First-principles data

r2SCAN+rVV10, from the optical spectrum predicts that TaNb5Te4 [P4/mmm] (wavelength: 633, thickness: 10) has a plasma energy of the free electrons of 4.12 eV. r2SCAN+rVV10, from the optical spectrum predicts that AgGe2SbTe4 [#123] has a plasma energy of the free electrons of 2.36 eV. PBEsol, from the optical spectrum gives Ca2Al5Si [#123] (wavelength: 532, thickness: 10) a plasma energy of the free electrons of 6.21 eV. r2SCAN, from the optical spectrum gives CaThNi8B2 [#191] a plasma energy of the free electrons of 3.41 eV. PBEsol, from the optical spectrum gives TaVP [#62] (wavelength: 450, thickness: 10) a plasma energy of the free electrons of 4.19 eV. r2SCAN, from the optical spectrum predicts that CaTaN2 [#194] has a plasma energy of the free electrons of 5.17 eV. r2SCAN, from the optical spectrum predicts that AcSbTe [P4/nmm] has a plasma energy of the free electrons of 4.27 eV. PBEsol, from the optical spectrum predicts that KNb3O7 [#119] (wavelength: 633, thickness: 200) has a plasma energy of the free electrons of 3.78 eV. r2SCAN, from the optical spectrum predicts that PdCuAl4 [#123] has a plasma energy of the free electrons of 7.70 eV. PBEsol, from the optical spectrum gives MgPtSi [F-43m] (wavelength: 633, thickness: 10) a plasma energy of the free electrons of 7.47 eV. PBE, from the optical spectrum gives Hf2Ru3Si [#194] (wavelength: 450, thickness: 10) a plasma energy of the free electrons of 2.51 eV. r2SCAN, from the optical spectrum predicts that RbCo2As2 [#139] has a plasma energy of the free electrons of 3.08 eV.